Computed values

According to rev-vdW-DF2, Pt₃TeSe₂ (space group #164) has an E_form of -0.28 eV atom⁻¹.
At the r2SCAN+U level, CaMg₃₀TiO₃₂ (space group #123) shows an E_form of -3.01 eV atom⁻¹.
At the r2SCAN level, Au₂GaAlO₄ (space group #164) shows an E_form of -1.70 eV atom⁻¹.
According to r2SCAN, Lu₂O₂(O₂) (space group #69) has an E_form of -3.00 eV atom⁻¹.
According to r2SCAN, Ni₈Ge₃O₁₂(AsO₄) (space group #6) has an E_form of -1.40 eV atom⁻¹.
According to r2SCAN0, Cs4Re2O9 (space group P4/n) has an E_form of -1.87 eV atom⁻¹.
According to r2SCAN+rVV10, Cd2GaAsS2 (space group Pmn21) has an E_form of -0.66 eV atom⁻¹.
According to HSE06, SrB₂C₈ (space group #15) has an E_form of -0.15 eV atom⁻¹.
At the r2SCAN level, Ir₄Zn₃Al (space group #229) shows an E_form of -0.42 eV atom⁻¹.
According to r2SCAN+rVV10, Li4In7AlGe4Sb4 (space group R3m) has an E_form of -0.26 eV atom⁻¹.
According to r2SCAN+rVV10, PrTbTe₂ (space group #166) has an E_form of -1.64 eV atom⁻¹.
At the r2SCAN level, BaLaC₄ (space group #141) shows an E_form of -0.15 eV atom⁻¹.